Calculated properties

| Crystal | Symmetry | System | Method | Remark | Result |
|---|---|---|---|---|---|
| Pt2NiAl3 | P4/mmm | - | r2SCAN+rVV10 | - | volume per atom 13.4 Å³/atom |
| CuInSn | P4/nmm | (100) surface, 4.5 Å film | r2SCAN meta-GGA | - | surface energy σ 0.63 J/m^2 |
| (100) tetragonal BeZnGe<sub>2</sub>As<sub>4</sub> surface | I-4 | 13.8 Å film | DFT-LDA | doubtful: it includes the strain energy of another functional's geometry | surface energy σ 1.11 J/m^2 |
| rhombohedral WMo intermetallic | R3 | - | DFT-LDA | - | N(E) within ~0.4 eV of E<sub>F</sub> 0.559 states/eV per atom |
| orthorhombic KLaYMnO<sub>5</sub> | Imm2 | - | r2SCAN+rVV10 | - | N(E) within ~0.4 eV of E<sub>F</sub> 0.172 states/eV per atom; near-E<sub>F</sub> spin polarization 100 %; largest atomic spin magnetic moment 3.482 μ_B |
| (100) orthorhombic HgZnSeTe surface | Pmn2<sub>1</sub> | 8.5 Å film | N12-SX | - | calculated electronic band gap 1.87 eV |
| tetragonal MgAl<sub>2</sub>Se<sub>4</sub> (magnesium aluminum selenide) | I-4 | arsenic substitutional on selenium, 1 in 20 | HSE06 hybrid DFT | doubtful | calculated widest DOS gap near the Fermi level E<sub>F</sub> 1.874 eV |
| Au2TbSi2 | I4/mmm, #139 | - | PET-OMat-S (machine-learned potential) | - | ΔE<sub>f</sub> -0.59 eV atom⁻¹ |
| Ba3Cu4P4 | P-3m1 | B substituting for P (3-fold site), 1 in 12 | r2SCAN meta-GGA | - | lattice parameter a 4.046 Å; unit-cell parameter c 16.79 Å; ⟨d⟩ from the doped site to its 3 NNs 2.136 Å; change in average atomic volume -1.266 % |
| InGa2PAs2 | P3m1 | Si substituting for P (site 2 of 2), 1 in 8 | HSE06 hybrid DFT | - | calculated widest DOS gap near the Fermi level E<sub>F</sub> 0.855 eV; calculated energy of the lowest unoccupied state relative to the highest occupied state 0.000 eV |
| tetragonal Sc<sub>2</sub>Pt<sub>9</sub>Zn intermetallic | P4/mmm | neutral hydrogen at an interstitial site, 24-atom cell | MVS | - | N(E) within ~0.4 eV of E<sub>F</sub> 0.571 states/eV per atom |
| rhombohedral CoPt<sub>2</sub>Al<sub>4</sub> intermetallic | R-3m | - | DFT (PBEsol) | - | N(E) within ~0.4 eV of E<sub>F</sub> 0.255 states/eV per atom |